Computed values

a-SiO$_{2}$ with F at an areal density of 4.1 × 10¹⁴ cm⁻², etch step (*O)2SiF2 + CF2(g) → (*O)SiF2-CF2-*O (CF2 inserting into the Si-O back bond), before its 1.61 Å bond breaks, one Si at the site has bonded neighbors F at 1.56, 1.58 Å and O at 1.60, 1.61 Å, simulation cell area 1.45 nm² / r2SCAN+rVV10 (remark: one patch of a glass that a learned potential made; one site of one small amorphous model; the surface is metastable, as it has a lower form; charges from the smooth valence density) / q$_{Bader}$(reacting O) at the TS -1.39 e / q$_{Bader}$(reacting Si) at the TS 3.24 e / q$_{Bader}$(reacting C) at the TS 1.15 e